Calculated properties

Calculations on an O atom (of a hydroxyl; neighbours Zn at 2.03 Å (which has 4 O), In at 2.16 Å (5 O); H at 1.018 Å; 1.02 Å from the defect) at interstitial H (charge -1; as a hydroxyl; nearest metals Zn at 2.3 Å, In at 2.6 Å, In at 2.8 Å, Zn at 2.9 Å and In at 2.9 Å) in non-crystalline In–Ga–Zn oxide with [In]:[Ga]:[Zn] = 5:1:6 with r²SCAN (remark: such values missed their lab check; a learned potential made the glass; it may ionize in a larger cell; metals trap two of the electrons, and in HSE06 such forms are almost never as stable as charge +1) yield a NQCC C_Q for ¹⁷O of -2.79 MHz and a ηQ of 0.43.
With transition-state theory on r2SCAN+rVV10, we obtain for one NH3 molecule in hybrid organosilica glass (SiCOH) with CH₂ substituted for one in four bridging oxygens (simulation cell Si₃₂C₁₆O₄₈H₃₂) (remark: not checked against measurements; the glass is a bond-switching model; may hold only below about 10^4 Pa; uncertain by an order of magnitude or more; a real film may be far more permeable; in some cells a lower path may be missing, or the top is approximate, as no saddle converged, or what the saddle joins is unconfirmed) a log10 permeability in mol/(m s Pa) at 25 °C (dilute-gas limit, median of 5 cells) of -20.9.
Calculations on gaseous P(iPr)Cl2⁻ (doublet, anion of: dichloro(isopropyl)phosphine) with ωB97X-D3(BJ) yield a charge on the P atom from Hirshfeld population analysis (HPA) of 0.04 e, an isopropyl Hirshfeld charge of -0.23 e, a minimum Hirshfeld charge on a single Cl atom of -0.45 e, a most positive Hirshfeld charge on a single Cl atom of -0.36 e, an integrated spin density on the P atom (Hirshfeld partitioning) of 0.74 and a Hirshfeld spin population on the isopropyl ligand of 0.09.
Calculations on the gas-phase dissociative ionization e⁻ + Fe(chd)(CO)2 → Fe(chd)(CO)⁺ + CO + 2 e⁻ (chd: 1,3-cyclohexadiene) with B2GP-PLYP-D3(BJ)//ωB97X-D3(BJ) (remark: not checked against measurements; a ground state's spin is unsure) yield a thermodynamic threshold energy at 0 K of 8.32 eV.
Calculations on the gas-phase dissociative electron attachment e⁻ + InMe(O2CH) → InMe⁻ + O2CH with CCSD(T)//ωB97X-D3(BJ) (remark: not checked against measurements) yield a thermodynamic threshold energy at 0 K of 2.93 eV.
Calculations on the reaction P=O + HF → P(F)-OH of one molecule with one P=O bond in phosphosilicate glass with one P to eight Si (modelled as Si32P4O74) (at one 1.46 Å bond picked for a low transition state, with the attacked P bonded to 4 O, and the double bond's O to 1 P) with PBE0-D3(BJ) on r2SCAN+rVV10 geometries (remark: the glass is a bond-switching model) yield a calculated electronic gap of the cell at k = 0 before the gas molecule enters of 7.32 eV, a calculated zone-center band gap of the supercell with the intact molecule next to the reaction site of 7.28 eV and a calculated Γ-point band gap of the product supercell of 7.34 eV.
With PBEsol ΔSCF on HSE06 geometries, we obtain for a Hf atom (bonded to 6 O at 2.04 to 2.30 Å and 1 H at 2.07 Å; bonded to the added H; 1.4 Å into the monoclinic HfO2 from the interface) at an O vacancy with added 2 H (charge +2; 0.9 Å into the monoclinic HfO2 from the interface) in a stack of m-phase HfO₂(001) on an amorphous SiO₂ layer (remark: atoms' shifts narrowly missed their lab check; one small model of the interface; the frozen core made Hf's shifts 21% too large in test molecules) a Hf 4f core-level shift (CLS) referenced to the same atom in the defect-free cell of 0.66 eV, a contribution of initial-state effects to the hafnium 4f XPS shift compared with the same atom without the defect of 0.74 eV and a ΔEB^final(Hf 4f), screening term only, vs. the same atom without the defect of -0.08 eV.
With DD-r2SCAN, we obtain for interstitial N in beta-Si3N4 (space group P63/m) (net spin 0 μB at charge +1 and 1 μB at charge 0) an ε(+/0) − Ev of 1.60 eV and an Ec − ε(+/0) of 5.36 eV.
With PBEsol on r2SCAN geometries, we obtain for titanium vacancy migration in Ti₂N (space group P4₂/mnm) (self-diffusion) (remark: not checked against measurements; activation energies built on it missed their lab check) an activation energy for migration in three dimensions of 2.37 eV.
Calculations on the reaction butanal → C4H7O* + H* (by C-H scission) on bare C54-TiSi2(001) (1.57 nm² cell, gas at 10 Pa) with transition-state theory on optB88-vdW//r2SCAN+rVV10 (remark: r2SCAN+rVV10 missed its lab check on sticking probabilities; other bonds change too; the adsorbed molecule has a nearly broken bond; the slab has a lower form) yield a kB T² d ln k/dT for the reaction from the adsorbed state at 250 °C of 0.65 eV and a log10 of the rate constant from the adsorbed state in s⁻¹ at 250 °C of 6.1.
Calculations on molybdenum in an interstitial position (Moᵢ) in monoclinic HfO₂ (total spin moment of 1 μB in the -1 charge state and 0 μB in the -2 charge state) with HSE (remark: the host also self-traps holes; such energies were too low in their lab check) yield an Eem^vert (h⁺ capture, initial q = -2) of 4.38 eV.
Calculations on the reaction 4 CoAl(s) + Co(acac)3(g) → 2 Al2O3(s) + 5 Co(s) + 39/4 C(s) + 21/4 CH4(g) (acac: acetylacetonate) with optB88-vdW//rev-vdW-DF2 (remark: this method missed its lab check, putting depositions too far uphill) yield a reaction energy without zero-point or thermal corrections of -20.06 eV, a ΔG at 200 °C with each gas at 1 bar of -22.29 eV, a ΔG at 300 °C with each gas at 1 bar of -22.66 eV and a ΔG at 400 °C with each gas at 1 bar of -23.01 eV.
Calculations on gaseous MnI(CO)3⁻ (doublet, anion of: tricarbonyliodomanganese) with B2GP-PLYP-D3(BJ)//ωB97X-D3(BJ) (remark: spin-contaminated) yield an electronic energy of the S = 3/2 state relative to the S = 1/2 state of 1.11 eV.
With HSE06 at r2SCAN's lattice, we obtain for the magnesium-magnesium pair (MgSi–MgSi) in 4H-SiC (4H polytype, charge -1, C1 but nearly Cs symmetry, local vibrational mode: the highest of 3, mostly of atoms other than the defect's Mg, in a phonon gap) (remark: its lab check passed, but had no case like this; the ground state's spin is unsure) an ω_harm of 723 cm^-1.
Calculations on lithium in an interstitial position (Liᵢ) in c-BN (in the q = +1 charge state) with GGA-PBEsol yield an interatomic separation r(Li-N) for the 4 N atoms closest to Li of 1.62 angstrom, a radial force constant kr between Li and each of its 4 nearest N neighbours of 15.0 eV/Å², an interatomic separation r(Li-B) for the 6 B atoms closest to Li of 1.89 angstrom and a radial force constant kr between Li and each of its 6 nearest B neighbours of 6.9 eV/Å².
With HISS, we obtain for H interstitial near the amorphous Al₂O₃/amorphous InGaZnO₄ interface (host a-Al₂O₃, depth from interface 2: 0.1 Å, bonded neighbors: 1 O at q = +1, 1 Ga at q = -1, Fermi level: VBM of a-InGaZnO₄, reservoir: H₂ molecules) (remark: one site in one model; not checked against measurements) an E^f (q = -1) of 5.04 eV.
With harmonic transition-state theory on r2SCAN+rVV10//rev-vdW-DF2, we obtain for hydrogen transfer from adsorbed SiH₃N(C(CH₃)(NCH₃))(CH₃) to the Ni-terminated δ-Ni₂Si(100) surface (b < a < c cell) leaving adsorbed SiH₂N(C(CH₃)(NCH₃))(CH₃) (remark: the same calculation in rev-vdW-DF2 missed its lab check on barriers; it probably has a faster way to split) a log10(k1/s⁻¹), forward step, T = 200 °C of 13.0, a log10(k1/s⁻¹), forward step, T = 300 °C of 13.1, a log10(k1/s⁻¹), forward step, T = 400 °C of 13.1, a log10 kb (s⁻¹ per site, unit coverages) at 300 °C of 9.4 and a base-10 logarithm of the reactive sticking coefficient at 300 °C of 0.0.
With B2GP-PLYP-D3(BJ)//ωB97X-D3(BJ), we obtain for the gas-phase dissociative ionization e⁻ + InH2Et → InHEt + H⁺ + 2 e⁻ (remark: not checked against measurements) a thermodynamic threshold energy at 0 K of 16.49 eV.
Calculations on the reaction AsH3(g) → AsH2* + H* (dissociative adsorption) at the two atoms of one dimer (bare Si and bare Si) on clean Si(001)-(2×1) with a single substitutional Sn in the top layer, at the nearest equivalent site not directly bonded to the reaction site (2.36 nm² surface cell) with r2SCAN+rVV10 (remark: this method missed its lab check on barriers; the adsorbed state is at another site) yield an activation energy from the adsorbed state of 0.62 eV.
Calculations on COOH on Si-terminated tetragonal WSi₂(112) with rev-vdW-DF2 yield a d_min(O–Si), adsorbate O to surface Si of 1.74 angstrom, a d_min(C–W), adsorbate C to surface W of 2.23 angstrom, a d_min(C–Si), adsorbate C to surface Si of 2.29 angstrom, a longest intra-adsorbate O-C bond length of 1.33 angstrom and an intra-adsorbate O–H bond length of 1.01 angstrom.
Calculations on C₂F₄ on hydroxylated α-Al₂O₃(0001) with 15.3 bridging OH per nm² (molecular adsorption, coverage 0.73 nm⁻²) with rev-vdW-DF2//r2SCAN+rVV10 (remark: not checked against measurements) yield an adsorption energy (negative if bound) of -0.37 eV.
With scalar-relativistic r2SCAN, we obtain for the Ga–Ag pair (neutral atoms, isolated) (lowest state found, V(r)/(Z_1Z_2e²/4πε_0r)) (remark: not checked against measurements) a screening function φ(1.3 Å) of 0.00246, a screening function φ(1.4 Å) of 0.00165, a screening function φ(1.5 Å) of 0.00107, a screening function φ(1.6 Å) of 0.000664, a screening function φ(1.8 Å) of 0.000180 and a screening function φ(2 Å) of -5.88e-05.
With ωB97M-V/SMD//B3LYP-D4, we obtain for the aqueous cleavage of the Si-O bond of Si(OH)3-OAl(OH)2(H2O) (a cluster model of a silicate of Al) by water (helped by H3PO4) (3 further explicit waters, etchant at 1 mol/L, associative path) (remark: this method missed its lab check; the metal has fewer neighbors than in many solids, so may react far more easily than its film; the metal may hold too few waters; forms with a further bridge, which can be much lower, were left out) an electronic part (gas phase) of the Gibbs activation barrier at 25 °C of 169.6 kJ mol⁻¹, a continuum solvation contribution to the Gibbs energy of activation at 25 °C of -98.2 kJ mol⁻¹, a zero-point correction to the Gibbs free energy barrier at 25 °C of -1.4 kJ mol⁻¹, a thermal enthalpy correction to ΔG‡ (excluding ZPE) at 25 °C of -3.5 kJ mol⁻¹ and a −TΔS contribution to ΔG‡ at 25 °C of 7.6 kJ mol⁻¹.
Calculations on a hydroxyl's O at an O vacancy holding two H (charge +2) in a-In-Ga-O (cation ratio In:Ga = 1:1) with r²SCAN (remark: such values missed their lab check; a learned potential made the glass; some sites aren't minima in HSE06) yield a mean absolute ¹⁷O NQCC (C_Q) of 4 oxygen sites of 5.98 MHz, a ¹⁷O NMR quadrupolar coupling magnitude abs(C_Q), lowest of 4 sites of 5.15 MHz, a ¹⁷O C_Q magnitude (max of 4 sites) of 7.35 MHz and a standard deviation (1σ) of the magnitude of the ¹⁷O quadrupolar coupling constant C_Q over 4 sites of 0.97 MHz.
Calculations on PtI adsorbed on Si-terminated PtSi(011) (axes b < a < c) with rev-vdW-DF2 (remark: this method missed its lab check) yield an energy of formation from Pt(s), HI(g) and H₂(g) of -1.25 eV.
Calculations on a (101̄0)-cut slab of B4 (wurtzite, P63mc) ZnO with 6 cationic layers and vacuum on both sides (2×1 surface supercell (34 Å²), each surface carrying 2 substitutional NH on O sites) with LDA on r2SCAN+rVV10 geometries (remark: not checked against measurements; unsure, as the film's gap is nearly or fully closed in r2SCAN+rVV10; sensitive to the arrangement of H) yield a magnitude of the vacuum potential step across the slab of 0.00 eV.
Calculations on SiH3(NMe2) adsorbed on fluorinated bixbyite In2O3(111), with 3.4 bridging F per nm² (coverage 0.56 per nm², intact) with HSE06-D3//r2SCAN+rVV10 (remark: not checked against measurements; at best metastable, as a reacted form is lower in r2SCAN+rVV10; a bond of the surface opens) yield an adsorption energy (negative if bound) of -1.35 eV.
With binary-encounter-Bethe (BEB) theory on Hartree-Fock orbitals with an ωB97M-V threshold, we obtain for gaseous RuCpMe(CO)2 (name: dicarbonyl(cyclopentadienyl)(methyl)ruthenium) (remark: not checked against measurements; Hartree-Fock's electronic state may differ from DFT's) an electron-impact TICS at 70 eV of 23.0 Å², an electron-impact TICS at 100 eV of 22.9 Å², an electron-impact TICS at 200 eV of 18.8 Å², an electron-impact TICS at 500 eV of 11.3 Å² and an electron-impact TICS at 1000 eV of 6.95 Å².
With HSE06 on r2SCAN geometries, we obtain for an O atom (bonded to 2 In and 2 Ga at 1.96 to 2.34 Å) in amorphous form of InGaZnO₄ (pristine structure from quench run 5) (remark: such values missed their lab check; a learned potential made the glass) a NQCC C_Q for ¹⁷O of 2.85 MHz.
With ωB97M-V//ωB97X-D3(BJ), we obtain for the gas-phase dissociative electron attachment e⁻ + MoCl5(NHtBu) → MoCl4(NHtBu)⁻ + Cl (remark: not checked against measurements; far from the other functionals; the neutral has a lower form) a thermodynamic threshold energy at 0 K of -2.91 eV.
Calculations on a single Cu adatom on W(110) with Cu in a quarter of its top layer with transition-state theory on r2SCAN+rVV10 (remark: not checked against measurements; the added element's arrangement is assumed; the prefactor is assumed, and may be tenfold off) yield a single-path rate of place exchange between adatom and surface atom at 25 °C of 0.020 s⁻¹, a single-path rate of place exchange between adatom and surface atom at 100 °C of 14 s⁻¹, a single-path rate of place exchange between adatom and surface atom at 250 °C of 23000 s⁻¹ and a single-path rate of place exchange between adatom and surface atom at 400 °C of 1.4e+06 s⁻¹.
With a collision-limit estimate on PBE0-D3(BJ), we obtain for the gas-phase reaction Hf(SiMe3)(NMe2)3 → Hf(NMe2)3 + SiMe3 (remark: not checked against measurements) an upper bound on log10(k∞/s⁻¹) at 200 °C of -10.6, an upper bound on log10(k∞/s⁻¹) at 300 °C of -5.3 and an upper bound on log10(k∞/s⁻¹) at 400 °C of -1.6.